Simulation summary

We ran TM on Y10ZnIn (I4/mmm) and found that its calculated band gap is 0.00 eV.

We ran HSE06 hybrid DFT on Sr6ZrSe8 (Fm-3m) (on the lattice of Ca6ZrSe8) and found that its calculated band gap is 2.46 eV.